DFT results

V_O near the a-SiO2/a-InGaZnO4 interface, site in the amorphous SiO2 film, 4.3 Å off interface 2, CN = 2 (Si) by HSE (remark: one site in one model; a metastable level; not converged with the cell's size; this method missed its lab check) → transition level above valence band of amorphous InGaZnO4 (+1/0) 1.20 eV, transition level below conduction band of amorphous InGaZnO4 (+1/0) 1.42 eV, transition level above valence band of amorphous SiO2 (+1/0) 2.07 eV, transition level below conduction band of amorphous SiO2 (+1/0) 5.40 eV
V_O near the a-HfO2/a-InGaZnO4 interface, site with 1 Ga, 1 In and 1 Zn neighbors in amorphous InGaZnO4, 6.5 Å away from interface 2 by r²SCAN (remark: one site in one model; a metastable level in HSE06; the glass itself may hold the carrier; the same calculation in HSE06 missed its lab check) → transition level above valence band of amorphous InGaZnO4 (+1/0) 0.78 eV
N_O defect near the interface between amorphous Al2O3 and the amorphous InGaZnO4 beneath it, at a depth of 2.7 Å in amorphous InGaZnO4 from interface 2 by HISS (remark: one site in one model; the glass itself may hold the carrier; includes a wider rearrangement of the stack; the same calculation in HSE06 missed its lab check) → transition level above valence band of amorphous InGaZnO4 (+2/-1) 2.64 eV